Calculations on the (0001) facet of Fe3In [P63/mmc] (8.4-Å-thick slab) with DFT (r2SCAN) yield a N(E) within ~0.2 eV of EF of 0.692 states/eV per atom, a spin polarization P close to the Fermi level of -58.31 % and a largest single-site spin moment (m_max) of 2.980 Bohr magnetons.

Calculations on the (1 0 0) facet of Ti3SnC [P4/mbm] (5.9-Å-thick slab) with r2SCAN+SOC yield a N(E) within ~0.2 eV of EF of 1.192 states/eV per atom.

Calculations on the (111) surface of MnIr3 [Pm-3m] (6.5 Å film) with hybrid DFT (HSE06) yield a N(E) within ~0.2 eV of EF of 0.633 states/eV per atom, a spin polarization P close to the Fermi level of 26.84 % and a largest single-site spin moment (m_max) of 4.349 Bohr magnetons.

With vdW-DF-C09, we obtain for the (0 1 0) facet of Ta2W4Mo [Cm] (6.7-Å-thick slab) a N(E) within ~0.2 eV of EF of 1.003 states/eV per atom.

Calculations on Ag5Sn [C2/m] with HISS yield a N(E) within ~0.2 eV of EF of 0.202 states/eV per atom.

With DFT (r2SCAN), we obtain for the (1 0 1) facet of Ti3MoCo2 [P4/mmm] (11.4-Å-thick slab) a N(E) within ~0.2 eV of EF of 0.982 states/eV per atom.

Calculations on the (10-10) facet of Mg2Rh [P-62m] (6.5-Å-thick slab) with rev-vdW-DF2 yield a N(E) within ~0.2 eV of EF of 0.460 states/eV per atom.

With DFT (LDA), we obtain for iron tetraboride [P63/mmc] a N(E) within ~0.2 eV of EF of 0.322 states/eV per atom, a spin polarization P close to the Fermi level of 3.03 % and a largest single-site spin moment (m_max) of 0.725 Bohr magnetons.

Calculations on the (1 0 0) facet of Ir3Ni [I4/mmm] (7.5-Å-thick slab) with optPBE-vdW yield a N(E) within ~0.2 eV of EF of 1.640 states/eV per atom.

Calculations on the (001) surface of NiB [Pnma] (11.8 Å film) with DFT (PBEsol) yield a N(E) within ~0.2 eV of EF of 0.403 states/eV per atom.

Calculations on the (1 0 1) facet of V8Mo [I4/mmm] (11.3-Å-thick slab) with MVS yield a N(E) within ~0.2 eV of EF of 1.227 states/eV per atom.

Calculations on the (10-10) facet of La6Ag2Zn [P-3m1] (14.1-Å-thick slab) with r2SCAN+rVV10 (remark: doubtful) yield a N(E) within ~0.2 eV of EF of 1.036 states/eV per atom.

Calculations on the (1 0 1) facet of Ta4Ir5Zn [P4/mmm] (11.4-Å-thick slab) with hybrid DFT (HSE06) yield a N(E) within ~0.2 eV of EF of 0.482 states/eV per atom.

Calculations on the (100) surface of YFePdSi2 [I-4m2] (9.9 Å film) with DFT (PBEsol) yield a N(E) within ~0.2 eV of EF of 0.789 states/eV per atom, a spin polarization P close to the Fermi level of -7.02 % and a largest single-site spin moment (m_max) of 1.674 Bohr magnetons.

Calculations on the (110) surface of Co2Pt2Cu [Imm2] (6.4 Å film) with hybrid DFT (HSE06) (remark: doubtful: the run may have ended in a false, metastable or unconverged electronic or spin state) yield a N(E) within ~0.2 eV of EF of 0.268 states/eV per atom, a spin polarization P close to the Fermi level of -9.06 % and a largest single-site spin moment (m_max) of 2.421 Bohr magnetons.

With DFT (PBEsol), we obtain for CsCuAs [C2/m] a N(E) within ~0.2 eV of EF of 0.681 states/eV per atom, a G_VRH of 11.45 GPa, an isotropic Young's modulus in the Voigt–Reuss–Hill (VRH) scheme of 29.50 GPa, an isotropic Poisson ratio (VRH) of 0.289, a polycrystalline longitudinal sound velocity of 2.773 km s⁻¹ and a speed of sound (shear waves, polycrystal) of 1.511 km s⁻¹.

With DFT (PBEsol), we obtain for CaMgYZn [F-43m] a N(E) within ~0.2 eV of EF of 0.758 states/eV per atom, a Fermi-surface average of vF of 4.036 10⁵ m/s, a G_VRH of 24.34 GPa, an isotropic Young's modulus in the Voigt–Reuss–Hill (VRH) scheme of 61.12 GPa, an elastic stiffness coefficient c11 of 59.94 GPa and an elastic stiffness coefficient c12 of 32.59 GPa.

Calculations on a (010)-oriented slab of LaYIrGa (around 10 Å in thickness, indices relative to the ordered structure's axes, outermost Ga exchanged for In) with DFT (r2SCAN) yield a N(E) within ~0.2 eV of EF of 0.771 states/eV per atom.

With HISS+SOC, we obtain for the (10-10) surface of Mg3Y3PtSi2 [P-62m] (12.4 Å film) a N(E) within ~0.2 eV of EF of 0.210 states/eV per atom.

Calculations on La2BiTe [I41/amd] with hybrid DFT (HSE06) yield a N(E) within ~0.2 eV of EF of 0.397 states/eV per atom.

Calculations on Rh7Al3 [C2/m] with DFT (PBEsol) yield a N(E) within ~0.2 eV of EF of 0.769 states/eV per atom.

With DFT (r2SCAN), we obtain for the (1 1 0) facet of CoNi4Cu5 [C2/m] (10.1-Å-thick slab) a N(E) within ~0.2 eV of EF of 0.746 states/eV per atom, a spin polarization P close to the Fermi level of -57.68 % and a largest single-site spin moment (m_max) of 2.095 Bohr magnetons.

Calculations on CaMgLa2 [P4/mmm] with HSE03+SOC yield a N(E) within ~0.2 eV of EF of 0.772 states/eV per atom and a Fermi-surface average of vF of 2.802 10⁵ m/s.

With DFT (r2SCAN), we obtain for the (1 1 0) facet of CoPtNi2 [P4mm] (5.5-Å-thick slab) a N(E) within ~0.2 eV of EF of 1.043 states/eV per atom, a spin polarization P close to the Fermi level of -71.23 % and a largest single-site spin moment (m_max) of 2.173 Bohr magnetons.